Relaxed structures from a DFT study of Mo on Zn's site in MgZnO2 (Pmc21)

They can include metastable forms and reference structures, such as a clean host or a free molecule. Learned potentials proposed many of the starting structures, and made any amorphous part.

A periodic cell (Mg16MoO32Zn15, charge +2, atomic moments summing to 1.9 μB), relaxed in r2SCAN with forces of up to 0.19 eV/Å left:
64
Lattice="-6.5291 5.614 5.1527 -6.5291 5.614 -5.1527 -6.5291 -5.614 5.1527" pbc="T T T"
Mg -6.552 4.578 -2.625
Mg -9.792 4.656 -2.562
O -8.171 3.747 -1.985
O -4.899 3.783 -1.988
O -9.8 6.522 -1.967
Mg -9.8 0.96 -0.012
Mg -6.534 0.965 -0.003
Mg -3.264 0.965 -0.002
Zn -8.164 3.744 -0.004
Zn -4.899 3.738 0.006
Zn -11.427 3.764 -0.011
Mg -13.04 6.583 0.001
Mg -9.815 6.583 0.001
Zn -11.428 9.354 -0.006
O -8.181 1.859 0.579
O -4.899 1.857 0.585
O -13.05 4.694 0.581
O -9.805 4.694 0.581
O -6.537 4.671 0.626
O -11.427 7.489 0.605
O -13.059 10.325 0.577
O -11.428 1.859 0.812
Mg -9.776 -1.035 2.528
Zn -14.809 1.91 2.528
Zn -8.046 1.911 2.527
Mg -13.108 4.722 2.535
Mg -9.746 4.723 2.534
Mg -6.534 -0.958 2.591
Zn -4.898 1.866 2.565
Mg -16.332 4.642 2.6
Mg -6.524 4.643 2.6
Zn -14.689 7.485 2.585
Zn -11.428 7.498 2.584
Mo -11.429 1.856 2.871
O -4.898 -1.907 3.143
O -11.426 3.765 3.121
O -16.36 6.548 3.145
O -8.156 -1.867 3.167
O -13.073 0.901 3.17
O -9.782 0.903 3.171
O -6.525 0.909 3.185
O -14.669 3.746 3.162
O -8.187 3.746 3.162
O -4.899 3.735 3.169
O -13.059 6.546 3.183
O -9.797 6.547 3.184
Mg -6.526 -4.655 5.14
Zn -8.161 -1.87 5.148
Mg -13.138 0.901 5.221
Mg -9.717 0.899 5.221
Zn -14.694 3.747 5.153
Zn -8.161 3.745 5.152
Zn -11.427 3.84 5.248
O -11.427 1.857 5.398
O -8.146 -3.755 5.731
O -14.711 1.87 5.747
O -8.144 1.869 5.747
O -16.325 4.711 5.731
O -9.789 -0.945 5.779
O -13.069 4.702 5.763
O -9.786 4.701 5.764
Zn -14.695 1.872 7.737
Zn -11.427 1.864 7.659
O -13.024 0.934 8.298

A periodic cell (Mg16MoO32Zn15, charge +3, atomic moments summing to 0.9 μB), relaxed in r2SCAN with forces of up to 0.17 eV/Å left:
64
Lattice="-6.5291 5.614 5.1527 -6.5291 5.614 -5.1527 -6.5291 -5.614 5.1527" pbc="T T T"
Mg -6.532 4.542 -2.63
Mg -9.767 4.674 -2.552
O -8.164 3.747 -1.981
O -4.898 3.757 -1.969
O -9.794 6.527 -1.953
Mg -9.76 0.93 0.048
Mg -6.522 0.961 -0.008
Mg -3.275 0.961 -0.007
Zn -8.143 3.741 -0.006
Zn -4.901 3.726 0.019
Zn -11.428 3.839 -0.001
Mg -13.052 6.593 0.009
Mg -9.803 6.593 0.01
Zn -11.43 9.334 -0.017
Mg -13.094 0.93 0.05
O -4.899 1.85 0.598
O -8.159 1.861 0.591
O -13.066 4.692 0.572
O -9.79 4.692 0.574
O -6.528 4.697 0.624
O -11.427 7.477 0.608
O -13.059 10.295 0.584
O -11.427 1.84 0.849
Mg -9.794 -1.074 2.521
Zn -14.837 1.927 2.526
Zn -8.012 1.932 2.524
Mg -13.151 4.744 2.516
Mg -9.707 4.746 2.517
Mg -6.559 -0.939 2.601
Zn -4.897 1.867 2.573
Mg -16.336 4.647 2.599
Mg -6.519 4.65 2.6
Zn -14.687 7.491 2.582
Zn -11.428 7.485 2.583
Mo -11.425 1.92 2.854
O -11.429 3.72 2.961
O -4.898 -1.872 3.14
O -13.001 0.908 3.077
O -9.854 0.907 3.076
O -8.162 -1.866 3.17
O -6.53 0.915 3.198
O -14.671 3.746 3.165
O -8.186 3.748 3.165
O -4.899 3.739 3.164
O -16.34 6.542 3.202
O -13.064 6.544 3.181
O -9.791 6.547 3.183
O -11.427 1.893 5.013
Zn -8.183 -1.875 5.145
Mg -13.127 0.902 5.166
Mg -9.728 0.901 5.169
Zn -14.697 3.74 5.152
Zn -8.159 3.74 5.153
Zn -11.429 3.808 5.407
O -8.167 -3.753 5.744
O -14.68 1.863 5.745
O -8.175 1.863 5.744
O -16.328 4.681 5.735
O -9.799 -0.92 5.776
O -13.065 4.691 5.766
O -9.792 4.689 5.765
Zn -14.696 1.878 7.735
Zn -11.427 1.864 8.025
O -13.043 0.93 8.356

A periodic cell (Mg16MoO32Zn15), relaxed in r2SCAN with forces of up to 0.24 eV/Å left:
64
Lattice="-6.5291 5.614 5.1527 -6.5291 5.614 -5.1527 -6.5291 -5.614 5.1527" pbc="T T T"
Mg -6.542 4.613 -2.623
Mg -9.787 4.659 -2.54
O -8.161 3.741 -1.992
O -4.902 3.747 -2.006
O -9.801 6.531 -1.967
Mg -13.035 0.939 0.029
Mg -9.792 0.927 0.009
Mg -6.525 0.956 -0.021
Mg -3.258 0.962 -0.015
Zn -11.421 3.661 0.025
Zn -8.163 3.742 -0.006
Zn -4.898 3.75 -0.01
Mg -9.799 6.566 -0.002
Zn -11.437 9.336 -0.027
O -8.156 1.855 0.543
O -4.894 1.858 0.567
O -13.04 4.679 0.576
O -9.811 4.684 0.586
O -6.535 4.682 0.618
O -11.426 7.463 0.589
O -13.071 10.278 0.569
O -11.402 1.792 0.712
Mg -9.782 -1.048 2.506
Zn -14.743 1.869 2.523
Zn -8.097 1.869 2.511
Mg -13.105 4.698 2.532
Mg -9.78 4.692 2.544
Mg -6.539 -0.96 2.614
Zn -4.896 1.859 2.554
Mg -6.536 4.644 2.589
Zn -14.705 7.479 2.572
Zn -11.429 7.475 2.572
Mo -11.377 1.921 2.941
O -9.716 0.819 3.111
O -13.119 0.874 3.139
O -14.68 3.739 3.146
O -8.194 3.734 3.146
O -4.906 3.732 3.143
O -8.16 -1.888 3.162
O -4.896 -1.892 3.168
O -6.52 0.914 3.182
O -11.458 3.847 3.249
O -16.342 6.524 3.167
O -13.067 6.533 3.164
O -9.791 6.531 3.169
Zn -8.164 -1.873 5.146
Mg -13.082 0.91 5.131
Mg -9.766 0.914 5.12
Mg -6.519 0.949 5.145
Zn -14.67 3.719 5.139
Zn -8.182 3.724 5.143
Zn -11.425 3.835 5.315
O -11.425 1.877 5.58
O -8.153 -3.757 5.704
O -14.683 1.838 5.737
O -8.165 1.838 5.727
O -16.317 4.652 5.704
O -9.789 -0.928 5.765
O -13.091 4.718 5.796
O -9.764 4.723 5.794
Mg -9.804 -0.971 7.737
Zn -14.672 1.85 7.732
Zn -11.426 1.854 7.689
O -13.034 0.907 8.336

A periodic cell (Mg16MoO32Zn15, atomic moments summing to 1.9 μB), relaxed in r2SCAN with forces of up to 0.12 eV/Å left:
64
Lattice="-6.5291 5.614 5.1527 -6.5291 5.614 -5.1527 -6.5291 -5.614 5.1527" pbc="T T T"
Mg -6.548 4.572 -2.621
Mg -9.794 4.655 -2.56
O -8.169 3.752 -1.986
O -4.899 3.771 -1.987
O -9.801 6.521 -1.961
Mg -13.052 0.955 0.024
Mg -9.804 0.957 0.023
Mg -6.535 0.973 -0.009
Mg -3.262 0.972 -0.009
Zn -8.17 3.747 -0.004
Zn -4.898 3.745 0.009
Zn -11.428 3.751 0.015
Mg -13.04 6.58 0.003
Mg -9.814 6.58 0.004
Zn -11.428 9.36 -0.014
O -8.173 1.862 0.579
O -4.899 1.859 0.58
O -13.058 4.708 0.596
O -9.796 4.708 0.595
O -6.537 4.678 0.627
O -11.427 7.49 0.595
O -13.058 10.313 0.589
O -11.428 1.856 0.787
Mg -9.779 -1.043 2.53
Zn -14.801 1.903 2.531
Zn -8.056 1.904 2.531
Mg -13.11 4.724 2.543
Mg -9.746 4.725 2.543
Mg -6.533 -0.959 2.592
Zn -4.899 1.858 2.562
Mg -16.333 4.649 2.6
Mg -6.523 4.649 2.6
Zn -14.707 7.483 2.583
Zn -11.428 7.486 2.579
Mo -11.426 1.859 2.906
O -13.085 0.882 3.14
O -9.768 0.879 3.141
O -11.427 3.784 3.098
O -8.157 -1.862 3.166
O -4.899 -1.873 3.17
O -6.527 0.907 3.191
O -14.673 3.745 3.16
O -8.183 3.746 3.16
O -4.899 3.728 3.159
O -16.34 6.527 3.193
O -13.061 6.55 3.183
O -9.795 6.551 3.183
Zn -8.154 -1.869 5.148
O -11.426 1.857 5.122
Mg -13.129 0.904 5.206
Mg -9.725 0.902 5.206
Zn -14.687 3.749 5.152
Zn -8.167 3.748 5.153
Zn -11.427 3.829 5.279
O -8.153 -3.753 5.732
O -14.709 1.867 5.736
O -8.146 1.866 5.736
O -16.325 4.7 5.74
O -9.787 -0.938 5.78
O -13.075 4.725 5.769
O -9.78 4.724 5.769
Zn -14.678 1.869 7.736
Zn -11.428 1.869 7.757
O -13.045 0.913 8.346

A periodic cell (Mg16MoO32Zn15, charge +4), relaxed in r2SCAN with forces of up to 0.38 eV/Å left:
64
Lattice="-6.5291 5.614 5.1527 -6.5291 5.614 -5.1527 -6.5291 -5.614 5.1527" pbc="T T T"
Mg -6.554 4.494 -2.637
O -8.191 3.739 -2
O -4.907 3.759 -1.991
O -9.801 6.493 -1.968
Zn -11.436 4.066 -0.202
Mg -9.716 0.881 -0.109
Mg -6.526 0.974 -0.034
Mg -3.289 0.977 -0.037
Zn -8.178 3.742 -0.033
Zn -4.91 3.719 -0.002
Mg -9.806 6.594 0
Zn -11.439 9.333 -0.026
O -8.199 1.851 0.573
O -4.907 1.85 0.596
O -13.053 4.682 0.588
O -9.819 4.681 0.592
O -6.553 4.663 0.583
O -11.436 7.473 0.585
O -13.063 10.319 0.587
O -11.434 1.716 0.882
Mg -9.791 -1.114 2.516
Mg -3.238 -0.953 2.514
Mg -6.571 -0.949 2.517
Zn -14.947 1.971 2.475
Zn -7.916 1.976 2.473
Mg -13.152 4.724 2.533
Mg -9.716 4.726 2.537
Zn -4.903 1.851 2.568
Mg -6.51 4.63 2.553
Zn -14.681 7.483 2.56
Zn -11.435 7.478 2.557
Mo -11.426 1.808 2.657
O -11.432 3.555 3.023
O -8.152 -1.87 3.149
O -4.905 -1.875 3.054
O -14.692 3.74 3.143
O -8.174 3.744 3.145
O -16.357 6.533 3.092
O -6.535 0.883 3.184
O -12.908 0.958 3.154
O -9.953 0.961 3.163
O -4.906 3.721 3.156
O -13.061 6.536 3.161
O -9.802 6.541 3.159
Mg -6.63 -4.731 5.038
Zn -8.167 -1.868 5.116
Zn -14.714 3.735 5.131
Zn -8.156 3.738 5.134
Mg -6.537 0.981 5.151
Mg -13.113 0.916 5.307
Mg -9.756 0.915 5.319
Zn -11.435 3.806 5.384
O -11.436 1.871 5.508
O -8.144 -3.761 5.724
O -9.794 -0.955 5.738
O -14.708 1.872 5.723
O -8.161 1.875 5.726
O -16.339 4.699 5.738
O -13.083 4.702 5.692
O -9.789 4.705 5.689
Mg -9.828 -0.986 7.71
Zn -14.713 1.877 7.708
Zn -11.432 1.863 7.661
O -13.04 0.922 8.243

A periodic cell (Mg16MoO32Zn15, charge +3, atomic moments summing to 0.9 μB), relaxed in r2SCAN with forces of up to 0.16 eV/Å left:
64
Lattice="-6.5291 5.614 5.1527 -6.5291 5.614 -5.1527 -6.5291 -5.614 5.1527" pbc="T T T"
Mg -6.548 4.567 -2.603
Mg -9.786 4.66 -2.57
O -8.178 3.752 -1.973
O -4.917 3.758 -1.96
O -9.799 6.51 -1.942
Zn -11.437 3.882 -0.071
Mg -9.773 0.931 -0.032
Mg -6.539 0.966 0.002
Mg -3.276 0.978 0.009
Zn -8.169 3.742 0.001
Zn -4.921 3.721 0.028
Mg -13.055 6.583 0.022
Mg -9.813 6.581 0.026
Zn -11.444 9.339 0.004
O -4.912 1.847 0.614
O -8.196 1.853 0.603
O -13.063 4.68 0.601
O -9.818 4.679 0.614
O -6.553 4.674 0.635
O -11.435 7.477 0.617
O -13.064 10.325 0.604
O -11.422 1.838 0.884
Mg -9.806 -1.086 2.536
Zn -14.846 1.92 2.542
Zn -7.982 1.944 2.522
Mg -13.163 4.729 2.548
Mg -6.563 -0.956 2.589
Zn -4.899 1.86 2.587
Mg -16.358 4.63 2.607
Mg -6.532 4.65 2.607
Mg -9.737 4.743 2.562
Zn -14.697 7.495 2.586
Zn -11.447 7.489 2.593
Mo -11.408 1.888 2.791
O -4.908 -1.894 3.129
O -11.462 3.688 3.078
O -16.364 6.542 3.145
O -8.17 -1.867 3.181
O -12.971 0.932 3.186
O -9.917 0.886 3.178
O -6.537 0.898 3.208
O -14.694 3.736 3.178
O -8.2 3.739 3.173
O -4.921 3.727 3.184
O -13.077 6.541 3.192
O -9.805 6.556 3.199
Mg -6.56 -4.676 5.14
Zn -8.182 -1.877 5.155
Zn -14.714 3.735 5.166
Zn -8.157 3.746 5.163
Mg -13.122 0.909 5.251
Mg -9.742 0.899 5.279
Zn -11.437 3.829 5.372
O -11.427 1.874 5.46
O -8.159 1.87 5.748
O -16.343 4.706 5.748
O -8.146 -3.759 5.761
O -9.805 -0.953 5.786
O -14.707 1.863 5.757
O -13.087 4.701 5.76
O -9.789 4.706 5.752
Zn -14.7 1.872 7.744
Zn -11.434 1.861 7.673
O -13.03 0.938 8.316

A periodic cell (Mg16MoO32Zn15, charge +2, atomic moments summing to 1.9 μB), relaxed in r2SCAN with forces of up to 0.18 eV/Å left:
64
Lattice="-6.5291 5.614 5.1527 -6.5291 5.614 -5.1527 -6.5291 -5.614 5.1527" pbc="T T T"
Mg -6.545 4.569 -2.61
Mg -9.787 4.664 -2.545
O -8.17 3.744 -1.974
O -4.895 3.776 -1.966
O -9.799 6.529 -1.949
Mg -6.523 0.964 0.01
Mg -3.268 0.964 0.01
Zn -8.158 3.744 0.006
Zn -4.896 3.744 0.027
Mg -13.042 6.586 0.017
Mg -9.809 6.586 0.018
Zn -11.426 9.35 0.003
Mg -13.066 0.948 0.052
Mg -9.784 0.947 0.053
Zn -11.425 3.764 0.054
O -8.161 1.863 0.593
O -4.896 1.862 0.601
O -13.059 4.701 0.595
O -9.791 4.7 0.594
O -6.533 4.684 0.64
O -11.425 7.487 0.621
O -13.062 10.303 0.595
O -11.425 1.855 0.789
Mg -9.775 -1.044 2.543
Zn -14.81 1.917 2.542
Zn -8.039 1.916 2.541
Mg -13.104 4.721 2.547
Mg -9.745 4.722 2.546
Mg -6.534 -0.95 2.607
Zn -4.895 1.87 2.579
Mg -16.328 4.644 2.613
Mg -6.522 4.645 2.612
Zn -14.682 7.485 2.595
Zn -11.424 7.495 2.599
Mo -11.426 1.849 2.912
O -13.088 0.894 3.14
O -9.762 0.895 3.141
O -11.424 3.766 3.1
O -8.15 -1.87 3.179
O -4.896 -1.88 3.179
O -6.521 0.915 3.203
O -4.896 3.741 3.18
O -14.666 3.751 3.175
O -8.183 3.75 3.174
O -16.34 6.539 3.198
O -13.056 6.546 3.196
O -9.792 6.546 3.197
Zn -8.163 -1.87 5.159
Mg -13.128 0.904 5.199
Mg -9.722 0.903 5.2
O -11.425 1.869 5.161
Zn -14.684 3.743 5.161
Zn -8.168 3.743 5.161
Zn -11.425 3.838 5.256
O -8.16 -3.751 5.746
O -16.318 4.689 5.748
O -9.787 -0.931 5.793
O -14.696 1.866 5.761
O -8.155 1.866 5.761
O -13.063 4.701 5.781
O -9.788 4.701 5.781
Zn -14.696 1.872 7.748
Zn -11.425 1.868 7.954
O -13.039 0.925 8.35

A periodic cell (Mg40MoO80Zn39, charge +4), relaxed in r2SCAN with forces of up to 0.17 eV/Å left:
160
Lattice="13.0582 0 0 6.5291 5.614 -10.3053 6.5291 11.228 5.1527" pbc="T T T"
O 8.161 7.339 -9.274
Mg 6.509 4.486 -7.773
Mg 9.814 4.484 -7.774
Zn 11.667 7.586 -7.787
Zn 17.706 7.584 -7.784
Mg 13.065 4.632 -7.727
Mg 16.313 4.633 -7.725
Zn 14.684 7.473 -7.706
Mg 13.082 10.299 -7.704
Mg 16.294 10.298 -7.7
Mg 9.883 10.368 -7.736
Mg 19.492 10.369 -7.734
Mo 8.164 7.446 -7.436
O 21.216 9.25 -7.314
O 6.616 6.546 -7.17
O 9.708 6.542 -7.171
O 13.058 6.502 -7.089
O 16.313 6.503 -7.087
O 14.687 9.349 -7.123
O 11.418 9.368 -7.124
O 17.959 9.366 -7.122
O 13.071 12.169 -7.149
O 16.31 12.17 -7.147
O 19.592 12.169 -7.096
O 22.849 12.168 -7.097
O 8.16 7.517 -5.303
Zn 14.692 3.749 -5.165
Mg 13.069 12.212 -5.163
Mg 16.314 12.211 -5.161
Zn 14.692 14.951 -5.211
Zn 17.972 14.978 -5.174
Zn 24.466 14.98 -5.171
Zn 4.876 3.722 -5.126
Zn 8.16 3.699 -5.134
Zn 11.444 3.719 -5.125
Mg 13.076 6.555 -5.115
Mg 16.301 6.557 -5.113
Zn 11.476 9.372 -5.119
Zn 14.687 9.362 -5.126
Zn 17.906 9.373 -5.116
Mg 19.58 12.223 -5.124
Mg 22.864 12.222 -5.125
Zn 21.221 14.976 -5.135
Mg 6.473 6.532 -4.993
Mg 9.847 6.533 -4.997
Zn 8.163 9.423 -4.782
O 11.434 7.487 -4.565
O 17.944 7.487 -4.563
O 11.444 13.112 -4.556
O 14.692 13.113 -4.554
O 17.941 13.11 -4.556
O 6.537 4.682 -4.542
O 9.784 4.683 -4.543
O 13.061 4.689 -4.539
O 16.32 4.691 -4.538
O 14.688 7.484 -4.55
O 9.815 10.31 -4.547
O 13.066 10.34 -4.549
O 16.313 10.338 -4.549
O 19.567 10.31 -4.548
O 21.223 13.092 -4.549
O 13.074 15.923 -4.544
O 16.307 15.923 -4.544
O 19.579 15.932 -4.537
O 22.86 15.934 -4.535
Zn 14.691 1.848 -2.616
Zn 4.897 1.855 -2.572
Zn 8.163 1.856 -2.563
Zn 11.432 1.853 -2.574
Mg 6.527 4.606 -2.563
Mg 9.796 4.604 -2.564
Mg 13.056 4.639 -2.588
Mg 16.323 4.64 -2.586
Zn 11.481 7.496 -2.554
Zn 14.687 7.493 -2.563
Zn 17.899 7.495 -2.551
Mg 13.074 10.288 -2.564
Mg 16.307 10.287 -2.565
Zn 11.435 13.09 -2.567
Zn 14.694 13.064 -2.57
Zn 17.959 13.087 -2.567
Zn 21.227 13.103 -2.563
Mg 9.848 10.304 -2.539
Mg 19.535 10.301 -2.54
Zn 8.163 7.477 -2.087
O 8.163 9.38 -2.099
O 4.882 3.739 -1.973
O 8.161 3.743 -1.96
O 11.439 3.738 -1.974
O 14.689 3.719 -1.956
O 6.512 6.514 -2.017
O 9.812 6.513 -2.016
O 13.069 6.5 -1.963
O 16.308 6.502 -1.963
O 11.446 9.359 -1.985
O 14.69 9.362 -1.98
O 17.935 9.359 -1.984
O 9.802 12.159 -1.978
O 13.061 12.157 -1.958
O 16.328 12.157 -1.96
O 19.59 12.157 -1.979
O 11.411 14.98 -1.959
O 14.69 14.989 -1.969
O 17.969 14.977 -1.959
O 21.218 14.979 -1.984
Zn 14.686 4 -0.076
Mg 3.323 0.904 -0.011
Mg 6.546 0.943 -0.011
Mg 9.775 0.945 -0.01
Mg 12.998 0.905 -0.009
Zn 4.911 3.746 -0.015
Zn 8.164 3.734 0.02
Zn 11.407 3.746 -0.017
Mg 6.48 6.536 0.02
Mg 9.842 6.537 0.02
Mg 13.057 6.605 0.001
Mg 16.322 6.604 0.001
Zn 8.158 9.425 0.021
Zn 11.446 9.364 0.014
Zn 14.691 9.358 0.01
Zn 17.931 9.363 0.017
Mg 9.8 12.205 -0.013
Mg 13.06 12.175 0.016
Mg 16.323 12.176 0.015
Mg 19.585 12.204 -0.015
O 8.161 7.476 0.442
O 4.884 1.858 0.612
O 8.16 1.855 0.623
O 11.437 1.859 0.615
O 3.264 4.693 0.628
O 6.519 4.678 0.628
O 9.803 4.679 0.632
O 13.051 4.694 0.63
O 11.431 7.477 0.599
O 14.69 7.464 0.609
O 17.949 7.475 0.598
O 9.796 10.324 0.572
O 13.063 10.305 0.609
O 16.316 10.307 0.61
O 19.581 10.324 0.573
O 11.428 13.083 0.607
O 14.692 13.078 0.607
O 17.957 13.081 0.605
O 21.221 13.094 0.583
Zn 8.162 7.499 2.513
Mg 9.796 10.29 2.549
Zn 4.902 7.521 2.591
Zn 11.423 7.52 2.592
Zn 14.691 7.526 2.595
Mg 13.065 10.282 2.577
Mg 16.315 10.283 2.578
Mg 19.583 10.29 2.551
O 8.161 9.371 3.114
O 11.418 9.394 3.159
O 14.69 9.386 3.187
O 17.961 9.395 3.161
O 9.768 12.157 3.215
O 13.051 12.152 3.189
O 16.333 12.153 3.19
O 19.615 12.156 3.218

A periodic cell (Mg40MoO80Zn39, charge +2, atomic moments summing to 1.9 μB), relaxed in r2SCAN:
160
Lattice="13.0582 0 0 6.5291 5.614 -10.3053 6.5291 11.228 5.1527" pbc="T T T"
O 8.16 7.469 -9.449
Mg 6.504 4.563 -7.754
Mg 9.817 4.563 -7.754
Zn 11.547 7.524 -7.755
Zn 17.833 7.519 -7.756
Mg 9.846 10.345 -7.755
Mg 19.534 10.342 -7.755
Mg 13.064 4.64 -7.732
Mg 16.313 4.641 -7.731
Zn 14.686 7.481 -7.724
Mg 13.068 10.288 -7.739
Mg 16.311 10.285 -7.737
Mo 8.159 7.472 -7.363
O 21.221 9.384 -7.194
O 13.058 12.159 -7.158
O 16.314 12.157 -7.155
O 6.511 6.507 -7.134
O 9.809 6.508 -7.134
O 13.062 6.511 -7.105
O 16.313 6.513 -7.104
O 11.416 9.369 -7.148
O 14.688 9.363 -7.149
O 17.964 9.366 -7.149
O 19.582 12.174 -7.134
O 22.852 12.176 -7.135
Zn 14.69 3.741 -5.153
Zn 11.457 9.367 -5.15
Zn 14.689 9.368 -5.151
Zn 17.93 9.367 -5.151
Mg 13.065 12.204 -5.178
Mg 16.315 12.203 -5.175
Mg 19.576 12.225 -5.163
Mg 22.865 12.226 -5.163
Zn 14.686 14.971 -5.182
Zn 17.949 14.984 -5.172
Zn 21.213 14.984 -5.158
Zn 24.476 14.984 -5.172
Zn 4.872 3.719 -5.128
Zn 8.161 3.71 -5.146
Zn 11.45 3.715 -5.132
Mg 6.456 6.515 -5.07
Mg 9.867 6.513 -5.07
Mg 13.078 6.553 -5.131
Mg 16.3 6.556 -5.13
O 8.163 7.48 -5.099
Zn 8.166 9.455 -5.024
O 11.447 7.485 -4.573
O 14.688 7.489 -4.563
O 17.934 7.485 -4.572
O 9.817 10.332 -4.571
O 13.062 10.332 -4.562
O 16.321 10.329 -4.564
O 19.572 10.331 -4.573
O 11.44 13.107 -4.568
O 14.69 13.102 -4.566
O 17.941 13.105 -4.569
O 21.22 13.094 -4.574
O 6.527 4.664 -4.544
O 9.796 4.662 -4.545
O 13.063 4.688 -4.527
O 16.315 4.689 -4.527
O 13.062 15.927 -4.546
O 16.311 15.927 -4.545
O 19.577 15.927 -4.547
O 22.852 15.927 -4.546
Zn 4.882 1.85 -2.558
Zn 8.161 1.852 -2.568
Zn 11.44 1.851 -2.562
Zn 14.692 1.861 -2.59
Mg 6.524 4.611 -2.574
Mg 9.798 4.608 -2.575
Mg 13.069 4.635 -2.557
Mg 16.309 4.638 -2.557
Zn 11.472 7.494 -2.576
Zn 14.686 7.49 -2.575
Zn 17.909 7.496 -2.574
Mg 9.824 10.294 -2.587
Mg 13.067 10.288 -2.585
Mg 16.316 10.288 -2.588
Mg 19.564 10.295 -2.589
Zn 11.432 13.091 -2.578
Zn 14.695 13.086 -2.578
Zn 17.965 13.089 -2.58
Zn 21.228 13.101 -2.587
Zn 8.165 7.479 -2.397
O 6.532 6.526 -2.053
O 9.794 6.522 -2.054
O 8.165 9.367 -2.08
O 4.887 3.741 -1.98
O 8.161 3.742 -1.981
O 11.434 3.739 -1.98
O 13.064 6.514 -1.979
O 16.314 6.519 -1.98
O 11.434 9.366 -2.007
O 14.692 9.37 -2.003
O 17.952 9.37 -2.01
O 9.796 12.148 -1.981
O 19.597 12.148 -1.982
O 13.061 12.154 -1.968
O 16.329 12.154 -1.971
O 11.408 14.973 -1.965
O 14.69 14.993 -1.982
O 17.971 14.97 -1.967
O 21.218 14.975 -1.982
O 14.69 3.721 -1.927
Mg 6.53 0.949 -0.01
Mg 9.789 0.949 -0.009
Mg 3.254 0.956 0.041
Mg 13.067 0.956 0.038
Zn 4.9 3.745 -0.004
Zn 8.165 3.739 0.005
Zn 11.425 3.744 -0.004
Zn 14.692 3.741 0.041
Mg 6.514 6.558 -0.029
Mg 9.81 6.556 -0.031
Mg 13.064 6.575 -0.011
Mg 16.315 6.578 -0.013
Zn 8.165 9.378 -0.016
Zn 11.434 9.364 -0.01
Zn 14.694 9.367 -0.014
Zn 17.955 9.369 -0.016
Mg 9.794 12.186 -0.012
Mg 13.056 12.178 0.006
Mg 16.328 12.178 0.004
Mg 19.594 12.186 -0.013
O 8.163 7.474 0.497
O 4.892 1.86 0.602
O 8.159 1.858 0.599
O 11.428 1.858 0.601
O 3.265 4.697 0.602
O 6.527 4.699 0.591
O 9.799 4.698 0.592
O 13.059 4.695 0.602
O 11.423 7.47 0.557
O 14.689 7.478 0.576
O 17.957 7.474 0.553
O 9.79 10.31 0.582
O 13.058 10.303 0.595
O 16.328 10.304 0.594
O 19.597 10.31 0.582
O 11.419 13.073 0.608
O 14.692 13.073 0.596
O 17.966 13.07 0.604
O 21.222 13.086 0.589
Zn 4.904 7.512 2.546
Zn 8.158 7.49 2.522
Zn 11.411 7.507 2.55
Zn 14.687 7.514 2.558
Mg 6.533 10.287 2.566
Mg 9.786 10.285 2.567
Mg 13.055 10.275 2.566
Mg 16.32 10.276 2.566
O 8.159 9.36 3.136
O 11.416 9.377 3.149
O 17.959 9.38 3.149
O 14.688 9.38 3.162
O 9.771 12.147 3.229
O 13.052 12.143 3.18
O 16.328 12.144 3.18
O 19.61 12.15 3.226
